First-principles data

Al (aluminum) (space group Fm-3m), in shear on (110) along [1-10], other stresses relaxed / r²SCAN (remark: past the first instability in r2SCAN) / length of the most stretched Al–Al bond at 20% shear strain: 3.003 angstrom / length of the most stretched Al–Al bond at 21% shear strain: 3.015 angstrom / length of the most stretched Al–Al bond at 21.9% shear strain: 3.025 angstrom / length of the most stretched Al–Al bond at 22.8% shear strain: 3.036 angstrom / length of the most stretched Al–Al bond at 24.5% shear strain: 3.063 angstrom